When S(i) diffusion in Ni2Si (space group Pnma, No. 62) (highest TS for 3D diffusion, S coordination: 5 Ni + 2 Si, off-lattice host Ni) is calculated with r2SCAN (remark: rough, from a coarse k-mesh), the Ω_rel is 22.8 Å³. We ran r2SCAN on an extra Ag atom in amorphous silicon oxycarbide with 9% C and no H (mean over cells' lowest sites) (remark: not checked against measurements; the glass is a bond-switching model) and found that its (+/-) transition level above the valence band is 3.17 eV. When SiH2I2* → SiHI2* + H* over Si-terminated tetragonal MoSi2(112) in the presence of 9.7 CO per nm² (simulation cell of 1.24 nm² in the surface plane) is calculated with optB88-vdW//rev-vdW-DF2 (remark: the same calculation in rev-vdW-DF2 missed its lab check on clean surfaces' barriers; the layer has a lower arrangement that the search missed; the surface itself rearranges; counts from the reactant's rearranged layer; the top may be too high, as its layer is in a higher form than the reactant's; may include a further rebuilding of the surface), the apparent activation energy relative to the gas-phase reactant is 2.97 eV. We ran HSE06 on N on O's site next to Zn on Al's site in alpha-Al2O3 (space group R-3c) (in its lowest form at each charge) (remark: the supercell may bias an open shell's anisotropy; not checked against measurements) and found that its (0/-1) charge transition level above the VBM at -1.5% hydrostatic volume change is 2.046 eV, its (0/-1) charge transition level above the VBM at +1.5% hydrostatic volume change is 2.043 eV, its thermodynamic transition level ε(0/-1) relative to the valence band maximum under -2% biaxial strain in the (001) plane is 2.059 eV, its thermodynamic transition level ε(0/-1) relative to the valence band maximum under +2% biaxial strain in the (001) plane is 1.848 eV, its (0/-1) charge transition level above the VBM at -1% strain under uniaxial stress along [100], most favorable defect orientation is 2.057 eV and its (0/-1) charge transition level above the VBM at +1% strain under uniaxial stress along [100], most favorable defect orientation is 2.029 eV. When an extra Pt atom in amorphous ZrB2 (relaxed from the largest voids, mean over sites) is calculated with r2SCAN (remark: not checked against measurements; a learned potential made the glass), the solution energy relative to bulk Pt is -0.88 eV. When Ag on Al's site in wurtzite AlN (space group P63mc) (net spin 3 μB at charge +1 and 2 μB at charge 0) is calculated with HSE06, the (+/0) donor level above the valence band is 1.01 eV and the (+/0) donor level below the conduction band is 4.58 eV. When substitutional Pb on the In site (Pb(In)) in zincblende InAs (charge +1, defect conc. 1E20 cm-3, w/o free-carrier scattering) is calculated with PBEsol (partly with r²SCAN force constants) + T-matrix and Boltzmann transport (remark: the same calculation in r2SCAN missed its lab check on dopants that give free carriers; the defect's scattering is probably a little low; the host's gap nearly or wholly closes in this functional), the average phonon-defect scattering rate at 0.5 THz due to force-constant changes only is 0.0054 ns⁻¹, the average phonon-defect scattering rate at 1 THz due to force-constant changes only is 0.33 ns⁻¹, the average phonon-defect scattering rate at 1.5 THz due to force-constant changes only is 15 ns⁻¹ and the average phonon-defect scattering rate at 2 THz due to force-constant changes only is 6.1 ns⁻¹. When substitutional Be on the Zn site (Be(Zn)) in MgZn7Se8 (space group F-43m, No. 216) (ordered-alloy host, Wyckoff position 24g, coordinated by 4 Se atoms (mean bond length 2.46 Å)) is calculated with HSE06, the single stable charge state of the dopant is 0.00 e. When the recoil ejection of Zn(SH) from the surface of zinc-blende ZnS(110), with one H2S for each top Zn, a third of them split into SH and H (surface-normal impulse toward the vacuum on all of Zn(SH), linked to the slab by 3 Zn–S bonds, its Zn located 2.71 Å below the uppermost atom, 1.22 nm² cell at 0 K) is calculated with PBEsol on r²SCAN geometries (remark: not checked against measurements), the unrelaxed removal energy of neutral Zn(SH) (all atoms fixed) is 5.28 eV. We ran DD-PBE0 on HSE06 geometries on the F–F complex (F(N)–F(N)) in wurtzite GaN (space group P63mc, No. 186) (charge +1, spin 1/2, about C1 symmetry, nucleus: Ga with 3 N at 1.97 to 1.99 Å and 1 Ga at 2.51 Å, 3.13 Å from the atom with the most spin) (remark: this charge is never the stable one; the sign means little, as η is near 1) and found that its nuclear quadrupole coupling constant (NQCC) of gallium-69 is 20.2 MHz. When a 2-atom rhenium nucleus on the surface of monolayer WS2 (lowest-energy structure found, unreacted with the surface) is calculated with r²SCAN+rVV10 (remark: this method missed its lab check; the intact adatom is only metastable; rests on an intact structure that is metastable against reacting with the surface), the Eb = [n E_adatom/slab − E_cluster/slab − (n − 1) E_slab]/n is 1.67 eV and the detachment energy of one atom to an isolated adatom is 3.35 eV. We ran r2SCAN on an O atom (bonded to 3 Ga; 2.69 Å from the defect) at an O vacancy holding two H (charge 0; as two H on metals; the missing O was bonded to 3 Ga; nearest metals Ga at 1.6 Å, Ga at 2.0 Å, Ga at 2.1 Å, Ga at 3.0 Å and Ga at 3.6 Å) in Ga2O3 in the amorphous phase (remark: not checked against measurements; a learned potential made the glass; with the core hole its sign may differ) and found that its initial-state contribution to the O 1s binding energy shift from the average over O atoms in the defect-free film is -0.03 eV and its initial-state chemical shift of the O 1s XPS binding energy from the same atom's defect-free value is -0.09 eV. When the aqueous equilibrium [V(H2O)6]³⁺ + C2H4O7P2⁴⁻ ⇌ [V(C2H5O7P2)(OH)(H2O)3]⁻ + 2 H2O (ligand, in any protonation state: 1-hydroxyethane-1,1-diphosphonate) is calculated with LC-ωPBE-D3(BJ)/SMD//B3LYP-D4 with no outer waters (remark: the same calculation in ωB97M-V/SMD missed its lab check; the method's mean absolute error on like measurements is 10.4 log units), the log10 of the stability constant at 25 °C is 52.8. When a surface Si atom (bonded to Si and 4 Ti, and to Mo of the adsorbate; level with the adsorbate-free surface's top heavy atom; one of 2 alike) beside reacted MoCl5 (split into Cl3Mo (on Si and Ti) and 2 × Cl (on Ti)) on bare C54-TiSi2(001) (coverage 0.64 per nm²) is calculated with PBEsol ΔSCF on r²SCAN+rVV10 geometries (remark: its lab check passed, but had no case like this; the thin slab distorts; the surface is metastable, as it has a lower form; may be in another magnetic state; other products may be lower), the Si 2p3/2 binding energy (referenced to the Fermi level, calibrated to one measured line) is 99.11 eV and the binding energy offset of the silicon 2p3/2 photoemission peak from the substrate's own peak is -0.05 eV. When the elementary step HCOOH* → COOH* + H* on CO-covered Ir(211) with 9.1 preadsorbed CO per nm² (simulation cell of 1.09 nm² in the surface plane) is calculated with r²SCAN+rVV10//rev-vdW-DF2 (remark: the same calculation in rev-vdW-DF2 missed its lab check on clean surfaces' barriers; any barrier to entering the layer is left out), the apparent activation energy relative to the gas-phase reactant is -0.15 eV. When one Cl atom captured by the B monovacancy in TaB2 (space group P6/mmm, No. 191) (Cl adjacent to 1 B, including the cost of creating the vacancy, HCl as Cl source with H2 as by-product, elemental reservoir for the removed B) is calculated with PBEsol on rescaled r²SCAN geometries (remark: not checked against measurements; the real crystal is probably full of vacancies, unlike this ideal one), the E_sol (no ZPE) is 9.03 eV and the solution energy including r2SCAN zero-point energy is 9.03 eV. We ran r2SCAN on a Zn atom (bonded to 4 O at 1.94 to 2.05 Å) in amorphous oxide of Ga and Zn in the atomic ratio 1:5 (defect-free, melt-quenched sample 4) (remark: such values missed their lab check; a learned potential made the glass) and found that its electric quadrupole interaction constant C_Q(⁶⁷Zn) is 23.8 MHz and its quadrupolar asymmetry is 0.27. When a ferroelectric Pca2_1 Hf0.5Zr0.5O2(001) film sandwiched between Mo(110) electrodes under short-circuit conditions (8 cation planes thick, ordered alloy, bcc Mo strained to fit the film, abrupt single-domain model, polarization counted from cubic fluorite, with Zn in place of all the outermost cations and 1 O removed for each outermost cation at its top interface, polarized away from the top interface) is calculated with r²SCAN+rVV10 (remark: not checked against measurements), the Pz(mid-film structure) − Pz(cubic fluorite) at zero field is 47.0 μC/cm2, the electric displacement D at the film center is 44.3 μC/cm2, the εzz at the film center (relative to bulk at the same in-plane lattice) is 0.2 % and the average out-of-plane polar off-centering of cations relative to anions in the bulk is 0.29 Å. We ran HSE06 on the Ga–In complex (Ga(Si)–In(Si)) in diamond cubic Si (space group Fd-3m, No. 227) (N↑ − N↓ equivalent to 1 μB at q = -1 and 0 μB at q = -2) (remark: the pair isn't bound at some charges; from an extrapolated curve; such barriers missed their lab check, and real ones can be far lower) and found that its classical barrier to hole trapping by the defect in charge state -2, from configuration-coordinate curves is 2.33 eV. When Nb_6/SiO2(101) (α-cristobalite, 2.4 OSiMe3 nm⁻², 2.4 OH nm⁻²) (lowest-energy structure lying parallel to the surface) is calculated with r²SCAN+rVV10 (remark: may include a change of the surface itself; an atom lies within the surface; the flat form isn't level), the closest Nb···Nb contact within the cluster is 2.13 Å, the d_min to surface O is 2.18 Å, the cluster net charge from Bader analysis is 1.70 e, the Hirshfeld-partitioned net spin moment on the supported cluster is 0.1 μB and the E_adh, frozen free-cluster reference (positive = bound) is 2.52 eV. When the gas-phase dissociative ionization e⁻ + GeCl2(OEt) → GeCl(OEt)⁺ + Cl + 2 e⁻ is calculated with CCSD(T)//ωB97X-D3(BJ) (remark: not checked against measurements), the thermochemical reaction threshold ΔE(0 K) is 11.37 eV. We ran r²SCAN on HSE06 geometries on the Al–F complex (Al(Hf)–F(O)) in HfZrO4 (space group Pc, No. 7) (polar orthorhombic phase, Hf and Zr in alternate (001) planes, charge +1, spin 1/2, on the O site with 2 Hf and 1 Zr at a mean 2.11 Å, about C1 symmetry, nucleus: Zr with 7 O at 2.02 to 2.43 Å, 2.43 Å from the atom with the most spin) (remark: a lower, rearranged state exists; the isotropic part lacks core polarization; in a test radical the isotropic part was over 25% off the all-electron value) and found that its ⁹¹Zr anisotropic hyperfine coupling constant b (A∥ = a + 2b) is 0.46 MHz. We ran RPBE-D3(0) on r²SCAN+rVV10 geometries on one Ar atom on free-standing monolayer 1H-WS2 with a vacancy of one W and three of its S neighbours (cut from the upper face) (remark: r2SCAN+rVV10 missed its lab check on the few such cases measured; the defect has reconstructed, with an atom moved to another site) and found that its adsorption energy in the physisorption well on the upper side, negative if bound is -0.148 eV and its energy in the potential well inside the pore with respect to the isolated gas species is -0.144 eV. We ran rev-vdW-DF2 on r²SCAN+rVV10 geometries on the reaction Si-C + CH3OH → Si-OCH3 + H-C of one molecule with one Si-C bond in amorphous SiOCN with 11% H (modelled as Si40O40N18C10H14) (at one 1.84 Å bond picked as typical, with the attacked Si bonded to 1 O and 3 C, and the leaving C to 2 H and 2 Si at angles of 105°, 109° and 114° to the bond) (remark: barely checked against measurements; the glass is a bond-switching model; probably about 0.2 eV too low, to judge by coupled cluster on molecules) and found that its ETS (vs. free gas + empty glass) is 2.61 eV and its activation energy relative to the molecule's lowest-energy state next to the bond is 3.41 eV. We ran HSE06 on r²SCAN geometries on an ordered substitutional alloy with Cd occupying 1/8 of the In sites in InP (space group F-43m, No. 216) (cell formula In7CdP8, SG F-43m, charge 0, tensile axis [111], other σij = 0) (remark: on a coarse k-mesh that may miss the band edges) and found that its E_LUMO − E_HOMO at the r²SCAN σ_max (0 in case of carrier doping by the impurity) is 0.00 eV. We ran HSE06-D3(BJ)//r²SCAN+rVV10 on the reaction Zr(CH3COO)2* + F* + CH3COOH(g) → Zr(CH3COO)3* + HF(g) at the added Zr atom (originally bonded to 6 F) on β-ZrF4(100) with one added ZrF4 unit (1.54 nm² cell) (remark: not checked against measurements; crowded by its periodic images) and found that its ligand uptake energy (negative = exothermic) is -0.45 eV. We ran r²SCAN with HSE06 band edges on the As interstitial (As(i)) in ferroelectric LiTaO3 (dopant-favourable growth limit, μ_As − μ_As(elemental) = 0 eV) (remark: a lower state may be missing; an unsure finite-size correction; the guest may have taken a host atom's site; not checked against measurements) and found that its formation energy for EF in the middle of the band gap is 1.10 eV. When gaseous SbOCl2 (name: dichlorooxoantimony) is calculated with binary-encounter-Bethe (BEB) theory on G0W0 levels//ωB97X-D3(BJ) (remark: not checked against measurements), the Maxwell-averaged electron ionisation rate coefficient ⟨σv⟩ at Te = 2 eV is 2.1e-16 m³/s, the Maxwell-averaged electron ionisation rate coefficient ⟨σv⟩ at Te = 3 eV is 2.1e-15 m³/s, the Maxwell-averaged electron ionisation rate coefficient ⟨σv⟩ at Te = 5 eV is 1.6e-14 m³/s and the Maxwell-averaged electron ionisation rate coefficient ⟨σv⟩ at Te = 10 eV is 8.5e-14 m³/s. When an In atom (with a share of the trapped electrons; neighbours O at 2.11, 2.18, 2.22 and 2.32 Å; nearest metal In at 2.96 Å; 2.6 Å from the defect) at interstitial H (charge -1; as a hydroxyl; nearest metals Ga at 2.4 Å, In at 2.5 Å, In at 2.6 Å, Ga at 3.1 Å and In at 3.2 Å) in amorphous oxide of In and Ga in the atomic ratio 1:1 is calculated with r2SCAN (remark: such values missed their lab check, which had only other elements; a learned potential made the glass; metals trap two of the electrons, and in HSE06 such forms are almost never as stable as charge +1; includes a lasting rearrangement of the glass; the sign means little, as η is near 1), the ¹¹⁵In quadrupolar coupling constant C_Q is -136 MHz and the quadrupolar asymmetry is 0.96. We ran HSE06 on Ag on Ga's site in CuAu-I ordered InGaAs2 (space group P-4m2) (net spin 0 μB at charge 0 and 1 μB at charge -1) (remark: the spin is unsure) and found that its (0/-) acceptor level above the valence band is 0.13 eV and its (0/-) acceptor level below the conduction band is 0.50 eV. When substitutional Ni on the Hf site (Ni(Hf)) in zircon-type HfSiO4 (most stable configuration of each charge state) is calculated with DD-r²SCAN (remark: not checked against measurements), the relaxation volume ΔV_rel of the -1 charge state, Fermi energy at the valence band edge is -3.6 Å³ and the relaxation volume of the defect with charge -1, electron chemical potential at the CBM is -7.5 Å³. When adsorbed Si2Cl6 on NiSi(111) (mixed Ni/Si termination, PF3 precoverage 2.6 nm⁻²) (simulation cell of 1.16 nm² in the surface plane) is calculated with rev-vdW-DF2, the net Bader charge of the adsorbate is 0.02 e, the work function shift upon adsorption is -0.09 eV and the top harmonic vibrational frequency of the adsorbed species is 591 cm⁻¹.